Computed values

## (100) Sr2Pd2In surface (C2/c, no. 15)
r²SCAN results
work function: 2.7 eV

## (081) Nb5B6 surface (Cmmm, no. 65)
r²SCAN results
work function: 4.5 eV

## (01-15) LuBiO2 surface (R-3m, no. 166)
r²SCAN results
work function: 3.2 eV

## (0001) Ti2AsTe2 surface (R-3m, no. 166)
r2SCAN+D4 results
work function: 5.0 eV